First-principles data

compound	case	method	remark	total electron impact ionisation cross-section at 70 eV [Å²]	total electron impact ionisation cross-section at 100 eV [Å²]	total electron impact ionisation cross-section at 200 eV [Å²]	total electron impact ionisation cross-section at 500 eV [Å²]	total electron impact ionisation cross-section at 1000 eV [Å²]
gaseous Ru(O2CH)	name: (formato)ruthenium	binary-encounter-Bethe (BEB) theory on Hartree-Fock orbitals with an ωB97M-V threshold	not checked against measurements; Hartree-Fock's electronic state may differ from DFT's	10.5	10.6	8.93	5.53	3.42
gaseous SeCl(OEt)	name: chloro(ethoxo)selenium	binary-encounter-Bethe (BEB) theory on Hartree-Fock orbitals with an ωB97M-V threshold	not checked against measurements	13.4	13.0	10.3	6.04	3.65
gaseous PF2	name: phosphorus difluoride	binary-encounter-Bethe (BEB) theory on Hartree-Fock orbitals with an ωB97M-V threshold	not checked against measurements	4.54	4.70	4.10	2.62	1.64
gaseous RuF	name: ruthenium monofluoride	binary-encounter-Bethe (BEB) theory on Hartree-Fock orbitals with an ωB97M-V threshold	not checked against measurements; its ionization threshold is unsure; Hartree-Fock's electronic state may differ from DFT's	6.99	7.05	6.01	3.77	2.35